Crystal, System, Functional, Remark, Thermochemical onset at 0 K [eV]
the gas-phase ion-pair formation e⁻ + HfMeCl → HfCl⁺ + CH3⁻ + e⁻, -, CCSD(T)//ωB97X-D3(BJ), not checked against measurements; spin-contaminated, 10.01
the gas-phase dissociative ionization e⁻ + NbOBr3 → NbBr3⁺ + O + 2 e⁻, -, CCSD(T)//ωB97X-D3(BJ), not checked against measurements; some of this molecule's thresholds have a large triples correction, 15.36
gas-phase dissociative electron attachment e⁻ + dmbd → CH3C(CH2)C(CH2)2 + H⁻, "parent molecule: 2,3-dimethyl-1,3-butadiene", B2GP-PLYP-D3(BJ)//ωB97X-D3(BJ), not checked against measurements, 3.29
"Cl⁻ formation from gaseous OsOCl₄ by electron-induced ion-pair dissociation, leaving OsOCl₃⁺", -, PBE0-D3(BJ)//ωB97X-D3(BJ), not checked against measurements, 7.97
gas-phase dissociative ionization e⁻ + BiPh → Bi + Ph⁺ + 2 e⁻, -, PBE0-D3(BJ)//ωB97X-D3(BJ), not checked against measurements, 10.54
the gas-phase dissociative ionization e⁻ + CH2Cl → CHCl⁺ + H + 2 e⁻, -, B2GP-PLYP-D3(BJ)//ωB97X-D3(BJ), not checked against measurements, 13.39
gas-phase ion-pair formation e⁻ + GeCl4(NMe3) → GeCl4⁻ + NMe3⁺ + e⁻, -, PBE0-D3(BJ)//ωB97X-D3(BJ), not checked against measurements, 5.82
gas-phase dissociative electron attachment e⁻ + WO2Et2 → WO2Et + C2H5⁻, -, ωB97M-V//ωB97X-D3(BJ), not checked against measurements, 3.43
the gas-phase dissociative electron attachment e⁻ + Ti(NMe2)(OH)2 → Ti(NMe2)(OH) + OH⁻, -, PBE0-D3(BJ)//ωB97X-D3(BJ), not checked against measurements, 3.56
the gas-phase dissociative electron attachment e⁻ + CoBr(CO)3 → CoBr(CO)2⁻ + CO, -, ωB97M-V//ωB97X-D3(BJ), not checked against measurements; a ground state's spin is unsure; spin-contaminated, -0.75
gas-phase dissociative ionization e⁻ + ZnMe(OCH2CF3) → Zn(OCH2CF3)⁺ (rearranged) + CH3 + 2 e⁻, -, PBE0-D3(BJ)//ωB97X-D3(BJ), not checked against measurements, 11.51
the gas-phase dissociative electron attachment e⁻ + MoMe2 → MoMe + CH3⁻, -, CCSD(T)//ωB97X-D3(BJ), not checked against measurements, 2.25
"I⁻ formation from gaseous AlBrI₂ by electron-induced ion-pair dissociation, leaving AlBrI⁺", -, CCSD(T)//ωB97X-D3(BJ), not checked against measurements, 7.74
the gas-phase dissociative electron attachment e⁻ + SbCl2(SMe) → SbCl(SMe)⁻ + Cl, -, PBE0-D3(BJ)//ωB97X-D3(BJ), not checked against measurements, 1.58
the gas-phase dissociative electron attachment e⁻ + Si(OH)(OEt)2 → Si(OH)(OEt) + OEt⁻, -, PBE0-D3(BJ)//ωB97X-D3(BJ), not checked against measurements, 1.30
gas-phase dissociative electron attachment e⁻ + ZnH(OSiMe3) → ZnH + OSiMe3⁻, -, r2SCAN-D4//ωB97X-D3(BJ), not checked against measurements, 1.63
the gas-phase dissociative electron attachment e⁻ + HfCl3 → HfCl2 + Cl⁻, -, r2SCAN-D4//ωB97X-D3(BJ), not checked against measurements, 1.85
"process e⁻ + CF₃CH₂CF₃ → CF₃CH₂ + CF₃⁻ (dissociative attachment, gas phase)", "parent molecule: 1,1,1,3,3,3-hexafluoropropane", PBE0-D3(BJ)//ωB97X-D3(BJ), not checked against measurements, 2.49
"e + FNO → O + NF+ + 2e (dissociative ionization, gas phase)", -, B2GP-PLYP-D3(BJ)//ωB97X-D3(BJ), not checked against measurements, 17.91
the gas-phase dissociative electron attachment e⁻ + RuCp(dmpd) → Ru(dmpd) + Cp⁻, "dmpd: 2,4-dimethylpentadienyl", PBE0-D3(BJ)//ωB97X-D3(BJ), not checked against measurements, 3.52
the gas-phase dissociative electron attachment e⁻ + PtCl(CO) → Pt(CO)⁻ + Cl, -, r2SCAN-D4//ωB97X-D3(BJ), not checked against measurements, 1.90
gas-phase dissociative ionization e⁻ + GeMe3(NHtBu) → GeMe2(NHtBu)⁺ + CH3 + 2 e⁻, -, ωB97M-V//ωB97X-D3(BJ), not checked against measurements, 8.97
gas-phase dissociative ionization e⁻ + ZrCpF → ZrCp⁺ + F + 2 e⁻, -, r2SCAN-D4//ωB97X-D3(BJ), not checked against measurements, 12.36
the gas-phase ion-pair formation e⁻ + ZnMe2 → ZnMe⁺ + CH3⁻ + e⁻, -, CCSD(T)//ωB97X-D3(BJ), not checked against measurements, 10.42